interstitial hydrogen in amorphous indium tungsten zinc oxide (In:W:Zn = 3:1:2), charge state q = +1, hydroxyl with r(O–In) = 2.12, 2.21, 2.33 Å and r(H···O) = 1.67 Å to the next O by DFT-r2SCAN (remark: a learned potential made the glass; this method's wavenumbers just missed their lab check) -> harmonic wavenumber of the O–H stretching mode 3000 cm-1, O-H bond length 1.001 Å, QTAIM charge of H 0.62 e
interstitial hydrogen in amorphous indium silicon zinc oxide (In:Si:Zn = 3:1:2), charge state q = -1, hydroxyl with r(O–In) = 2.17, 2.21, 2.39 Å and r(H···O) = 2.29 Å to the next O by DFT-r2SCAN (remark: a learned potential made the glass; this method's wavenumbers just missed their lab check) -> harmonic wavenumber of the O–H stretching mode 3437 cm-1, O-H bond length 0.979 Å, QTAIM charge of H 0.54 e